Simulation summary

| formula | theory | ZPE correction to the energy of the transition state for passing through, relative to the free gas [eV] |
|---|---|---|
| single NH3 molecule on freestanding graphene with a pore formed by removing one six-carbon ring and substituting O for the 6 edge atoms | r2SCAN+rVV10 | 0.092 |
| one CH4 molecule on free-standing monolayer h-BN with a triangular nine-atom hole (six B and three N) whose 9 rim atoms each carry one H | r2SCAN+rVV10 | 0.057 |